Computed values

Task: estimate the MN12-SX result for Z phase (NbCrN) ((100) in-plane biaxial strain of +1.6%).
Answer: DOS near E<sub>F</sub> (about ±0.2 eV) 0.278 states/eV per atom

Q: What does r2SCAN give for monoclinic ZnInGeAs<sub>3</sub> [Cm, no. 8] ((001) in-plane biaxial strain of -1.5%)?
A: The DOS near E<sub>F</sub> (about ±0.2 eV) is 0.011 states/eV per atom, the total energy per atom referenced to zero strain is 4.104 meV/atom and the mean in-plane stress σ<sub>∥</sub> (positive = tensile) is -1.795 GPa.

Q: What does r2SCAN give for rhombohedral RbReF<sub>6</sub> [R-3, no. 148] (same cell size and shape as CsReF<sub>6</sub>) (remark: doubtful: the average over energy may be far from the value at the Fermi level itself, and can even change the other way)?
A: The DOS near E<sub>F</sub> (about ±0.2 eV) is 0.774 states/eV per atom.

Q: What does r2SCAN+SOC give for rhombohedral MoRu [R-3m, no. 166] (same cell size and shape as MoAg)?
A: The DOS near E<sub>F</sub> (about ±0.2 eV) is 1.184 states/eV per atom.

Task: estimate the r2SCAN result for rhombohedral Na<sub>2</sub>Hg<sub>2</sub>CaBi<sub>2</sub> [R-3m, no. 166].
Answer: DOS near E<sub>F</sub> (about ±0.2 eV) 0.324 states/eV per atom

Task: estimate the r2SCAN result for CoPdSi [P4/nmm].
Answer: DOS near E<sub>F</sub> (about ±0.2 eV) 0.681 states/eV per atom

Q: What does LDA give for tetragonal CrMnPt<sub>6</sub> [P4/mmm, no. 123]?
A: The DOS near E<sub>F</sub> (about ±0.2 eV) is 1.123 states/eV per atom, the near-E<sub>F</sub> spin polarization is 54.10 % and the maximum spin magnetic moment on a single atom is 3.553 Bohr magnetons.

Task: estimate the WC result for hexagonal NiGaO<sub>3</sub> [P6<sub>3</sub>/mmc, no. 194] (same cell size and shape as MnGaO<sub>3</sub>).
Answer: DOS near E<sub>F</sub> (about ±0.2 eV) 0.277 states/eV per atom, near-E<sub>F</sub> spin polarization 99.68 % and maximum spin magnetic moment on a single atom 0.802 Bohr magnetons

Q: What does BEEF-vdW give for rhombohedral Cu<sub>2</sub>AgIn<sub>4</sub> [R-3m, no. 166]?
A: The DOS near E<sub>F</sub> (about ±0.2 eV) is 0.404 states/eV per atom.

Task: estimate the PBEsol result for Se [Pm-3m].
Answer: DOS near E<sub>F</sub> (about ±0.2 eV) 0.499 states/eV per atom and Fermi-surface average of v<sub>F</sub> 15.80 10⁵ m/s

Q: What does LDA give for tetragonal RhPd<sub>3</sub>Cu<sub>4</sub> [I4/mmm, no. 139]?
A: The DOS near E<sub>F</sub> (about ±0.2 eV) is 1.519 states/eV per atom.

Task: estimate the r2SCAN result for trigonal AgAu<sub>5</sub>Ga<sub>2</sub>Bi<sub>2</sub> [P3m1, no. 156].
Answer: DOS near E<sub>F</sub> (about ±0.2 eV) 0.363 states/eV per atom